Computed values

| crystal | system | functional | remark | stable charge with the Fermi level at the VBM of monolayer MoS2 [e] | stable charge with the Fermi level at the CBM of monolayer MoS2 [e] |
|---|---|---|---|---|---|
| interstitial O near the interface of amorphous HfO2 on monolayer MoS2 | 0.1 Å into the monolayer MoS2 from interface 2, bonded to 3 Hf at charge +2, bonded to 3 Hf at charge -2 | HISS | one site in one model; shallow levels aren't counted; includes a wider rearrangement of the stack; the defect moves or rebonds away from this site; a charge that is stable in HSE06 wasn't tried in r2SCAN; its depth differs with its charge | 2 | -2 |